Calculated properties

With r2SCAN on HSE06 geometries, we obtain for a lanthanum–yttrium defect pair (La_Hf–Y_Hf) in m-hafnia (charge -1, spin 1/2, about C1 symmetry, nucleus: Hf with 7 O at 2.03 to 2.30 Å, 4.0 Å from the atom with the most spin) (remark: this charge is never the stable one; the isotropic part lacks core polarization) a ¹⁷⁷Hf isotropic hyperfine parameter a_iso of 5.27 MHz and a ¹⁷⁷Hf dipolar HFC A_dip (A∥ = A_iso + 2A_dip) of 3.39 MHz. Calculations on substitutional chromium on the hafnium site (Cr_Hf) in ordered Hf₀.₅Zr₀.₅O₂ [Pc] (polar orthorhombic phase, Hf and Zr in alternate (001) planes, charge -2, spin 2, about C1 symmetry, nucleus: Hf with 7 O at 2.04 to 2.29 Å, 3.69 Å from the atom with the most spin) with PBEsol on HSE06 geometries (remark: hardly checked against measurements for such a metal; the isotropic part lacks core polarization) yield a ¹⁷⁷Hf isotropic hyperfine parameter a_iso of 0.99 MHz and a ¹⁷⁷Hf dipolar HFC A_dip (A∥ = A_iso + 2A_dip) of 0.08 MHz. With r2SCAN on HSE06 geometries, we obtain for an yttrium–hydrogen defect pair (Y_Hf–Hᵢ) in hafnon (hafnium orthosilicate) (charge +1, spin 1/2, about C1 symmetry, nucleus: Hf with 8 O at 2.05 to 2.30 Å, 2.18 Å from the atom with the most spin) (remark: the isotropic part lacks core polarization) a ¹⁷⁷Hf isotropic hyperfine parameter a_iso of -13.4 MHz and a ¹⁷⁷Hf dipolar HFC A_dip (A∥ = A_iso + 2A_dip) of -0.56 MHz. Calculations on a calcium–hafnium defect pair (Ca_Al–Hf_Al) in wurtzite aluminum nitride (charge +1, spin 1/2, about C1 symmetry, nucleus: Hf with 4 N at 1.98 to 2.05 Å, part of the defect, 4.74 Å from the atom with the most spin) with HSE06 (remark: the isotropic part lacks core polarization) yield a ¹⁷⁷Hf isotropic hyperfine parameter a_iso of -0.05 MHz and a ¹⁷⁷Hf dipolar HFC A_dip (A∥ = A_iso + 2A_dip) of 0.03 MHz.